Calculated properties

At the r²SCAN+rVV10 level, NbSeI (R3m) shows a shortest Nb–Se bond length of 2.53 Å and a shortest Nb–I bond length of 2.98 Å.

At the r²SCAN level, hexagonal Zr5Si3S (P63/mcm, no. 193) shows a shortest Zr–S bond length of 2.57 Å and a shortest Zr–Si bond length of 2.74 Å.

At the r²SCAN level, rhombohedral CaLa2HfO6 (R3, no. 146) shows a shortest Hf–O bond length of 2.06 Å, a shortest Ca–O bond length of 2.28 Å and a shortest La–O bond length of 2.35 Å.

According to r²SCAN+rVV10, monoclinic MnNb2Se6 (C2/m, no. 12) has a shortest Mn–Se bond length of 2.41 Å and a shortest Nb–Se bond length of 2.62 Å.

According to r²SCAN+rVV10, trigonal CsCaScBr6 (P312, no. 149) has a shortest Sc–Br bond length of 2.66 Å, a shortest Ca–Br bond length of 2.87 Å and a shortest Cs–Br bond length of 3.56 Å.

At the r²SCAN level, tetragonal Sc4Mg3Zr (P4/mmm, no. 123) shows a shortest Sc–Mg bond length of 3.18 Å and a shortest Sc–Zr bond length of 3.18 Å.

According to r²SCAN, Pd5Bi (Cmme) has a closest Pd–Pd contact distance of 2.79 Å and a shortest Pd–Bi bond length of 2.82 Å.

According to r²SCAN+rVV10, tetragonal Eu4AsS3 (I4/mmm, no. 139) has a shortest Eu–S bond length of 2.92 Å and a shortest Eu–As bond length of 2.95 Å.

At the r²SCAN level, NpRuSbH2 (Cmcm) shows a shortest Ru–H bond length of 1.74 Å, a shortest Np–H bond length of 2.43 Å and a shortest Ru–Sb bond length of 2.73 Å.

According to r²SCAN+rVV10, Hg2TaV2S6 (P-1) has a shortest V–S bond length of 2.34 Å, a shortest Ta–S bond length of 2.42 Å and a closest Hg–Hg contact distance of 2.87 Å.

According to r²SCAN, Hf2ZrNi9 (P4/mmm) has a shortest Hf–Ni bond length of 2.61 Å, a closest Ni–Ni contact distance of 2.61 Å and a shortest Zr–Ni bond length of 2.62 Å.

At the r²SCAN+U level, InV2O6 (C2) shows a shortest V–O bond length of 1.80 Å and a shortest In–O bond length of 2.16 Å.

At the r²SCAN level, monoclinic La6Ag3Al (P21/m, no. 11) shows a shortest La–Ag bond length of 3.01 Å, a shortest La–Al bond length of 3.18 Å and a closest La–La contact distance of 3.25 Å.

At the r²SCAN+rVV10 level, C15H13ClN4O4 (P-1) shows a shortest H–N bond length of 1.03 Å, a shortest C–H bond length of 1.08 Å, a shortest C–N bond length of 1.15 Å and a shortest O–Cl bond length of 1.44 Å.

At the r²SCAN+rVV10 level, monoclinic C21H16O3 (P21, no. 4) shows a shortest C–H bond length of 1.08 Å, a shortest C–O bond length of 1.21 Å and a closest C–C contact distance of 1.37 Å.

At the r²SCAN+rVV10 level, monoclinic K4ThSe4 (C2/m, no. 12) shows a shortest Th–Se bond length of 2.89 Å and a shortest K–Se bond length of 3.16 Å.

According to r²SCAN+rVV10, PuCl4 (Cmmm) has a shortest Pu–Cl bond length of 2.50 Å.

At the r²SCAN level, monoclinic Ag8Zn2Sn (P2/m, no. 10) shows a shortest Ag–Zn bond length of 2.65 Å and a shortest Ag–Sn bond length of 2.82 Å.

At the r²SCAN+rVV10 level, K3LaU2Te6 (C2/m) shows a shortest U–Te bond length of 3.19 Å, a shortest La–Te bond length of 3.23 Å and a shortest K–Te bond length of 3.48 Å.

According to r²SCAN, tetragonal Hf2FeRu (P4/mmm, no. 123) has a shortest Hf–Fe bond length of 2.76 Å and a shortest Hf–Ru bond length of 2.76 Å.

According to r²SCAN+rVV10, orthorhombic Ba2TiSe4 (Pnma, no. 62) has a shortest Ti–Se bond length of 2.34 Å and a shortest Ba–Se bond length of 3.27 Å.

According to r²SCAN+rVV10, triclinic CuC6O6S2F4·6H2O (P-1, no. 2) has a shortest H–O bond length of 0.97 Å, a shortest C–F bond length of 1.33 Å, a closest C–C contact distance of 1.39 Å, a shortest O–S bond length of 1.45 Å and a shortest Cu–O bond length of 1.95 Å.

According to r²SCAN, monoclinic Ca2Ir2InGe3 (Cm, no. 8) has a shortest Ir–Ge bond length of 2.50 Å, a shortest Ir–In bond length of 2.74 Å and a shortest Ca–Ir bond length of 2.93 Å.

According to r²SCAN+rVV10, tetragonal SrPtBr4 (I-4m2, no. 119) has a shortest Pt–Br bond length of 2.44 Å and a shortest Sr–Br bond length of 3.16 Å.

According to r²SCAN, orthorhombic Y3ScZn (Cmcm, no. 63) has a shortest Y–Zn bond length of 3.03 Å and a shortest Y–Sc bond length of 3.33 Å.

At the r²SCAN+rVV10 level, La(NO3)3 (P21/c) shows a shortest N–O bond length of 1.23 Å and a shortest La–O bond length of 2.47 Å.

At the r²SCAN level, hexagonal HfZr2 (P-62m, no. 189) shows a shortest Hf–Zr bond length of 3.16 Å and a closest Zr–Zr contact distance of 3.18 Å.

At the r²SCAN level, CoIr3 (C2/m) shows a closest Ir–Ir contact distance of 2.65 Å and a shortest Co–Ir bond length of 2.66 Å.

According to r²SCAN+rVV10, triclinic C12H20N4O12P4 (P-1, no. 2) has a shortest H–N bond length of 1.04 Å, a shortest C–H bond length of 1.08 Å, a closest C–C contact distance of 1.38 Å and a shortest P–O bond length of 1.48 Å.

At the r²SCAN+U level, orthorhombic FeF4 (iron tetrafluoride) (P212121, no. 19) shows a shortest Fe–F bond length of 1.71 Å.

According to r²SCAN, Hf3TaV8 (P3m1) has a closest V–V contact distance of 2.51 Å, a shortest Hf–V bond length of 2.92 Å and a shortest Ta–V bond length of 2.94 Å.

According to r²SCAN+U+rVV10, Rb2WBr2Cl4 (I4/mmm) has a shortest W–Cl bond length of 2.38 Å, a shortest W–Br bond length of 2.59 Å and a shortest Rb–Br bond length of 3.52 Å.